Computed values

According to r²SCAN, HoZr3Ir2 (space group Pmc21) has an incompressibility of 125 GPa.